Simulation summary

Within DFT (r2SCAN), Si-III (+0.5% equibiaxial strain in (110)) is found to have a calculated VBM–CBM gap of 0.0 eV. When unstrained Si (BC8, Ia-3) is measured, the band gap is 0.03 eV (direct).

Ir3Ni in R-3m was studied in DFT (r2SCAN), where its calculated VBM–CBM gap equals 0.0 eV.

TiGa in Amm2 was studied in PET-MAD-S 1.6 (machine-learned potential), where its formation enthalpy equals -0.5 eV atom⁻¹.

Within PET-OMAD-S+D3(BJ) (machine-learned potential), Cs3RbBr4 in Cmmm is found to have an atomic volume of 42 Å^3/atom.

Within DFT (LDA), Pd2AgZn in Fm-3m (at 4 GPa) is found to have a N(E) within ~0.2 eV of E_F of 0.193 states/eV per atom and an average band velocity magnitude at E_F of 9.309 10⁵ m/s.

Within DFT (r2SCAN), rhombohedral AgScSe2 in R3m, #160 is found to have a softest optical mode frequency at q = 0 (negative if unstable) of 46.24 cm-1, a mean high-frequency relative permittivity of 8.417 and an orientationally averaged refractive index in the long-wavelength limit of 2.901.

Within HSEsol, cubic GaMn in P213, #198 is found to have a calculated VBM–CBM gap of 0.0 eV.

trigonal AlGa2In3N6 in P3m1, #156 was studied in PET-MAD-S 1.6 (machine-learned potential), where its VRH shear modulus G equals 74.46 GPa, its aggregate Young's modulus Y (VRH) equals 194.1 GPa, its elastic stiffness c11 equals 267.9 GPa, its elastic stiffness c12 equals 114.5 GPa, its elastic stiffness c13 equals 99.59 GPa and its elastic stiffness c33 equals 318.9 GPa.